Mn3In2F8 (C2/m) was studied in r2SCAN+U+rVV10, where its bulk modulus equals 20 GPa.
Ti4RhZn (P4/mmm) was studied in DFT (r2SCAN), where its bulk modulus equals 144 GPa.
Within DFT (r2SCAN), BaMg6Zn6 (Immm) is found to have a bulk modulus of 50 GPa.
Ba2NbF8 (Cm) was studied in DFT (r2SCAN), where its bulk modulus equals 56 GPa.
Within DFT (r2SCAN), H-phase Ti2CS is found to have a bulk modulus of 189 GPa. In the lab, it shows a bulk modulus of 145 GPa (sound velocities).
Sc3MgNi2 (P4/mmm) was studied in DFT (r2SCAN), where its bulk modulus equals 75 GPa.
TiTaMo (C2/m) was studied in DFT (r2SCAN), where its bulk modulus equals 190 GPa.
Within DFT (r2SCAN), LiDyO2 (P21/c) is found to have a bulk modulus of 116 GPa.
Within DFT (r2SCAN), Li4TaO4 (I4/m) is found to have a bulk modulus of 83 GPa.
Pb4BiO4(PO4) (P-1) was studied in r2SCAN+rVV10, where its bulk modulus equals 55 GPa.
Mg4Pd2Cu (R-3m) was studied in DFT (r2SCAN), where its bulk modulus equals 75 GPa.
Ti2V (Cmmm) was studied in DFT (r2SCAN), where its bulk modulus equals 106 GPa.
Ba3Sr4(BO3)3F5 (P63mc) was studied in DFT (r2SCAN), where its bulk modulus equals 75 GPa.
Within DFT (r2SCAN), Nb3Cl7 (Cmce) is found to have a bulk modulus of 21 GPa.
Cu5Mn2(PO4)4(OH)2 (P-1) was studied in r2SCAN+U, where its bulk modulus equals 108 GPa.
Within r2SCAN+rVV10, Sr2CuAl (R3m) is found to have a bulk modulus of 22 GPa.